Computed values

With r2SCAN+rVV10, we obtain for C7H6BrNO [P21/c] a mean Bader basin volume V_Bader of C of 10.4 Å^3, a mean Bader basin volume V_Bader of H of 5.6 Å^3, a mean Bader basin volume V_Bader of O of 16.0 Å^3, a mean Bader basin volume V_Bader of N of 12.5 Å^3 and a mean Bader basin volume V_Bader of Br of 34.0 Å^3.
Calculations on Ga3Zn7 [C2/m] with r²SCAN yield an absorption cross section per unit volume of a small sphere in water from 400 to 700 nm of 5.6 μm²/μm³ and an absorption cross section per unit volume of a small sphere in water from 700 to 1350 nm of 2.5 μm²/μm³.
With r2SCAN + SOC, we obtain for AgVO5Se [Pbcm] an E_g (r2SCAN+SOC) of 0.72 eV.
With r²SCAN, we obtain for CaGeP2O8 [C2/c] a mean Bader basin volume V_Bader of Ca of 12.4 Å^3, a mean Bader basin volume V_Bader of Ge of 5.8 Å^3, a mean Bader basin volume V_Bader of P of 2.8 Å^3 and a mean Bader basin volume V_Bader of O of 14.3 Å^3.
With r2SCAN+U+rVV10, we obtain for FeCaTlBr5 [C2/c] an E_form of -1.37 eV/atom.
With r²SCAN, we obtain for Cu11La3 [Immm] a g(E_F) of 0.39 per eV per atom.
Calculations on CrKRb2OF5 [Fmm2] with HSE06 yield a theoretical E_g of 2.56 eV.
With r²SCAN, we obtain for ThCeN2Te [I4mm] a mean Bader basin volume V_Bader of Ce of 18.6 Å^3, a mean Bader basin volume V_Bader of Th of 20.6 Å^3, a mean Bader basin volume V_Bader of N of 13.6 Å^3 and a mean Bader basin volume V_Bader of Te of 40.2 Å^3.
Calculations on Ca3Ag2AuIn3 [P-62m] with r²SCAN yield a hyperbolic spectral bandwidth Δ(ħω) of 0.00 eV and a mean ε2 over 800–2500 nm (interband only, no Drude term) of 38.
Calculations on Al3CoMg3Si2 [P-62m] with r²SCAN yield a Co 3d orbital occupancy per atom of 8.2, a normalized first moment of the occupied Co 3d projected density of states about E_F of -1.44 eV, an Al 3p orbital occupancy per atom of 2.5, a normalized first moment of the occupied Al 3p projected density of states about E_F of -3.79 eV, a Si 3p orbital occupancy per atom of 3.6 and a normalized first moment of the occupied Si 3p projected density of states about E_F of -2.95 eV.
Calculations on the Mössbauer signal from 119Sn nuclei in Sn3CuY2 [Fmmm] with r²SCAN yield a site-averaged isomer shift δ_IS (CaSnO3 or SnO2 reference) of 1.73 mm/s.
Calculations on Rb4H2IBr [P2/m] with r2SCAN+rVV10 yield a mean Bader basin volume V_Bader of Rb of 31.6 Å^3, a mean Bader basin volume V_Bader of H of 24.8 Å^3, a mean Bader basin volume V_Bader of I of 58.0 Å^3 and a mean Bader basin volume V_Bader of Br of 47.9 Å^3.
With r²SCAN, we obtain for Sr2CaAg2 [P4/mbm] a Re ε_r at 633 nm wavelength of -9.8 and a dielectric loss factor ε″ at 633 nm wavelength of 6.7.
Calculations on In3CuSe5 [P1] with HSE06 yield a theoretical E_g of 1.19 eV. Experimentally, In3CuSe5 (phase not stated) has a band gap of 1.18 eV (ordered vacancy compound).
With r²SCAN, we obtain for Rh6TiGe [P4/mmm] a minimum rhodium–germanium bond distance d_min of 2.69 Å, a closest Rh–Rh contact distance of 2.69 Å and a minimum titanium–rhodium bond distance d_min of 2.70 Å.
With r2SCAN+rVV10, we obtain for UBa2Na3S6 [C2/m] a minimum uranium–sulfur bond distance d_min of 2.62 Å, a minimum sodium–sulfur bond distance d_min of 2.84 Å and a minimum barium–sulfur bond distance d_min of 3.08 Å.